Calculated properties

We ran DFT (r2SCAN) on an O atom (bonded to 2 In and 2 Ga; 3.74 Å from the defect) at an O vacancy with one H 2.4 Å away (charge -1; as H on metal; the missing O was bonded to 1 Ga and 2 Zn; the metals nearest to the vacant site are Zn at 1.5 Å, Ga at 1.6 Å, Zn at 1.6 Å, Zn at 3.5 Å and Ga at 3.6 Å) in amorphous InGaZnO4 of low density (5.24 g/cm³) (remark: not checked against measurements; a learned potential made the glass; metals trap two of the electrons, and in HSE06 such forms are almost never as stable as charge +1; without the cell's charged background, about 0.2 eV higher per unit of positive charge; with the core hole its sign may differ) and found that its initial-state ΔBE(O 1s) vs. the O mean in the defect-free film is 0.16 eV and its O 1s BE shift (initial state only, same atom, defective minus pristine) is -0.04 eV. We ran DFT (r2SCAN) on an O atom (bonded to 2 In and 2 Zn; 3.15 Å from the defect) at an O vacancy holding two H (charge +2; as one H on metal and a hydroxyl; the missing O was bonded to 4 In; nearest metals In at 2.1 Å, In at 2.3 Å, In at 2.3 Å, In at 2.7 Å and Zn at 3.7 Å) in amorphous InZnO_x (In/Zn = 2/1) (remark: not checked against measurements; a learned potential made the glass; without the cell's charged background, about 0.2 eV higher per unit of positive charge; with the core hole its sign may differ) and found that its initial-state ΔBE(O 1s) vs. the O mean in the defect-free film is 0.61 eV and its O 1s BE shift (initial state only, same atom, defective minus pristine) is -0.02 eV. When an O atom (bonded to 2 Ga and 1 Zn; 3.48 Å from the defect) at an O vacancy holding one H (charge +1; as H on metal; the missing O was bonded to 2 Ga and 2 Zn; nearest metals Zn at 1.7 Å, Ga at 1.9 Å, Ga at 2.3 Å, Zn at 2.4 Å and Ga at 3.4 Å) in amorphous InGaZnO_x (In/Ga/Zn molar ratio 1/3/2) is calculated with DFT (r2SCAN) (remark: not checked against measurements; a learned potential made the glass; without the cell's charged background, about 0.2 eV higher per unit of positive charge; with the core hole its sign may differ), the initial-state ΔBE(O 1s) vs. the O mean in the defect-free film is 0.13 eV and the O 1s BE shift (initial state only, same atom, defective minus pristine) is 0.00 eV. We ran DFT (r2SCAN) on an O atom (bonded to 1 Ga and 2 Zn; 2.85 Å from the defect) at interstitial H (charge -1; as H on metal; nearest metals Zn at 1.6 Å, Zn at 1.7 Å, Zn at 2.8 Å, Zn at 3.1 Å and Zn at 3.2 Å) in amorphous GaZnO_x (Ga/Zn = 1/5) (remark: not checked against measurements; a learned potential made the glass; usually not the lowest form at this charge; includes a lasting rearrangement of the glass; without the cell's charged background, about 0.2 eV higher per unit of positive charge; with the core hole its sign may differ) and found that its initial-state ΔBE(O 1s) vs. the O mean in the defect-free film is -0.47 eV and its O 1s BE shift (initial state only, same atom, defective minus pristine) is 0.00 eV. We ran DFT (r2SCAN) on an O atom (bonded to 1 Ga and 2 Zn; to 2 Ga and 2 Zn without the defect; 3.22 Å from the defect) at an O vacancy holding one H (charge -1; as H on metal; the missing O was bonded to 1 Ga and 2 Zn; nearest metals Zn at 1.3 Å, Zn at 2.0 Å, Ga at 2.7 Å, Ga at 3.2 Å and Ga at 3.4 Å) in amorphous Ga-Zn oxide (Ga:Zn = 1:2) (remark: not checked against measurements; a learned potential made the glass; metals trap two of the electrons, and in HSE06 such forms are almost never as stable as charge +1; without the cell's charged background, about 0.2 eV higher per unit of positive charge; with the core hole its sign may differ) and found that its initial-state ΔBE(O 1s) vs. the O mean in the defect-free film is -0.41 eV and its O 1s BE shift (initial state only, same atom, defective minus pristine) is -0.46 eV. We ran DFT (r2SCAN) on an O atom (bonded to 1 In, 1 Ga and 1 Zn; 3.22 Å from the defect) at an O vacancy holding two H (charge 0; as two H on metals; the missing O was bonded to 3 In and 1 Zn; nearest metals In at 2.2 Å, Zn at 2.2 Å, In at 2.3 Å, In at 2.5 Å and Ga at 3.2 Å) in amorphous InGaZnO_x (In/Ga/Zn molar ratio 4/1/1) (remark: not checked against measurements; a learned potential made the glass; with the core hole its sign may differ) and found that its initial-state ΔBE(O 1s) vs. the O mean in the defect-free film is 0.37 eV and its O 1s BE shift (initial state only, same atom, defective minus pristine) is 0.07 eV. When an O atom (neighbours Ga at 1.93 Å (which has 4 O), Ga at 1.94 Å (4 O), Ga at 1.97 Å (4 O), Zn at 2.20 Å (4 O); 1.89 Å from the defect) at an O vacancy (charge +2; the missing O was bonded to 2 Ga and 1 Zn; nearest metals Ga at 1.7 Å, Ga at 2.0 Å, Zn at 2.3 Å, Ga at 2.6 Å and Ga at 2.7 Å) in amorphous GaZnO_x (Ga/Zn = 1/1) is calculated with DFT (r2SCAN) (remark: not checked against measurements; a learned potential made the glass; without the cell's charged background, about 0.2 eV higher per unit of positive charge; with the core hole its sign may differ), the initial-state ΔBE(O 1s) vs. the O mean in the defect-free film is 1.17 eV and the O 1s BE shift (initial state only, same atom, defective minus pristine) is 1.10 eV. When an O atom (bonded to 4 Zn; 2.93 Å from the defect) at an O vacancy holding two H (charge +2; as one H on metal and a hydroxyl; the missing O was bonded to 4 Zn; nearest metals Zn at 1.7 Å, Zn at 2.0 Å, Zn at 2.2 Å, Zn at 2.6 Å and In at 3.1 Å) in amorphous InZnO_x (In/Zn = 1/5) is calculated with DFT (r2SCAN) (remark: not checked against measurements; a learned potential made the glass; includes a lasting rearrangement of the glass; without the cell's charged background, about 0.2 eV higher per unit of positive charge; with the core hole its sign may differ), the initial-state ΔBE(O 1s) vs. the O mean in the defect-free film is -0.09 eV and the O 1s BE shift (initial state only, same atom, defective minus pristine) is -0.16 eV. We ran DFT (r2SCAN) on an O atom (bonded to 4 Zn; 3.82 Å from the defect) at an O vacancy (charge 0; the missing O was bonded to 2 Ga and 1 Zn; nearest metals Zn at 1.5 Å, Ga at 1.8 Å, Ga at 2.1 Å, Zn at 3.1 Å and Zn at 3.3 Å) in amorphous InGaZnO_x (In/Ga/Zn molar ratio 1/1/2) (remark: not checked against measurements; a learned potential made the glass; includes a lasting rearrangement of the glass; with the core hole its sign may differ) and found that its initial-state ΔBE(O 1s) vs. the O mean in the defect-free film is -0.29 eV and its O 1s BE shift (initial state only, same atom, defective minus pristine) is -0.01 eV. When an O atom (bonded to 4 In; 3.95 Å from the defect) at interstitial H (charge -1; as H on metal; nearest metals In at 1.9 Å, In at 1.9 Å, Zn at 2.3 Å, In at 2.7 Å and Ga at 3.3 Å) in amorphous InGaZnO_x (In/Ga/Zn molar ratio 3/2/1) is calculated with DFT (r2SCAN) (remark: not checked against measurements; a learned potential made the glass; usually not the lowest form at this charge; without the cell's charged background, about 0.2 eV higher per unit of positive charge; with the core hole its sign may differ), the initial-state ΔBE(O 1s) vs. the O mean in the defect-free film is 0.09 eV and the O 1s BE shift (initial state only, same atom, defective minus pristine) is 0.01 eV. We ran DFT (r2SCAN) on an O atom (bonded to 1 In, 1 Ga and 1 Zn; to 2 In, 1 Ga and 1 Zn without the defect; 3.69 Å from the defect) at interstitial H (charge -1; as a hydroxyl; nearest metals Zn at 2.6 Å, In at 2.7 Å, Ga at 2.8 Å, In at 2.9 Å and In at 2.9 Å) in amorphous In-Ga-Zn oxide (In:Ga:Zn = 5:1:6) (remark: not checked against measurements; a learned potential made the glass; it may ionize in a larger cell; metals trap two of the electrons, and in HSE06 such forms are almost never as stable as charge +1; without the cell's charged background, about 0.2 eV higher per unit of positive charge; with the core hole its sign may differ) and found that its initial-state ΔBE(O 1s) vs. the O mean in the defect-free film is 0.00 eV and its O 1s BE shift (initial state only, same atom, defective minus pristine) is -0.12 eV. We ran DFT (r2SCAN) on an O atom (bonded to 2 Ga and 1 Zn; 3.35 Å from the defect) at an O vacancy (charge 0; the missing O was bonded to 2 Ga and 1 Zn; nearest metals Ga at 1.5 Å, Ga at 1.6 Å, Zn at 2.4 Å, Zn at 3.1 Å and Ga at 3.2 Å) in amorphous GaZnO_x (Ga/Zn = 2/1) (remark: not checked against measurements; a learned potential made the glass; with the core hole its sign may differ) and found that its initial-state ΔBE(O 1s) vs. the O mean in the defect-free film is -0.02 eV and its O 1s BE shift (initial state only, same atom, defective minus pristine) is -0.26 eV. We ran DFT (r2SCAN) on an O atom (bonded to 1 In and 2 Ga; 3.60 Å from the defect) at interstitial H (charge -1; as H on metal; nearest metals Ga at 1.7 Å, In at 1.9 Å, Ga at 3.0 Å, Ga at 3.3 Å and In at 3.3 Å) in amorphous InGaO_x (In/Ga = 1/2) (remark: not checked against measurements; a learned potential made the glass; usually not the lowest form at this charge; without the cell's charged background, about 0.2 eV higher per unit of positive charge; with the core hole its sign may differ) and found that its initial-state ΔBE(O 1s) vs. the O mean in the defect-free film is -0.75 eV and its O 1s BE shift (initial state only, same atom, defective minus pristine) is -0.26 eV. We ran DFT (r2SCAN) on an O atom (bonded to 2 Ga and 1 Zn; 3.41 Å from the defect) at an O vacancy with one H 3.9 Å away (charge -1; as H on metal; the missing O was bonded to 1 In and 2 Ga; the metals nearest to the vacant site are In at 1.4 Å, Ga at 1.7 Å, Zn at 2.2 Å, Ga at 2.8 Å and Zn at 3.6 Å) in amorphous InGaZnO_x (In/Ga/Zn molar ratio 1/2/1) (remark: not checked against measurements; a learned potential made the glass; metals trap two of the electrons, and in HSE06 such forms are almost never as stable as charge +1; without the cell's charged background, about 0.2 eV higher per unit of positive charge; with the core hole its sign may differ) and found that its initial-state ΔBE(O 1s) vs. the O mean in the defect-free film is 0.14 eV and its O 1s BE shift (initial state only, same atom, defective minus pristine) is -0.20 eV. When an O atom (bonded to 3 Ga; to 2 Ga and 1 Zn without the defect; 1.63 Å from the defect) at an O vacancy (charge +2; the missing O was bonded to 3 Ga; nearest metals Ga at 1.9 Å, Ga at 2.2 Å, Ga at 2.3 Å, Ga at 3.0 Å and Ga at 3.5 Å) in amorphous GaZnO_x (Ga/Zn = 5/1) is calculated with DFT (r2SCAN) (remark: not checked against measurements; a learned potential made the glass; without the cell's charged background, about 0.2 eV higher per unit of positive charge; with the core hole its sign may differ), the initial-state ΔBE(O 1s) vs. the O mean in the defect-free film is 0.18 eV and the O 1s BE shift (initial state only, same atom, defective minus pristine) is 0.23 eV. When an O atom (bonded to 2 In and 2 Zn; 3.67 Å from the defect) at interstitial H (charge -1; as H on metal; nearest metals Ga at 1.6 Å, In at 1.9 Å, Zn at 2.7 Å, Zn at 3.0 Å and Ga at 3.2 Å) in amorphous InGaZnO_x (In/Ga/Zn molar ratio 2/1/3) is calculated with DFT (r2SCAN) (remark: not checked against measurements; a learned potential made the glass; usually not the lowest form at this charge; without the cell's charged background, about 0.2 eV higher per unit of positive charge; with the core hole its sign may differ), the initial-state ΔBE(O 1s) vs. the O mean in the defect-free film is -0.17 eV and the O 1s BE shift (initial state only, same atom, defective minus pristine) is -0.33 eV.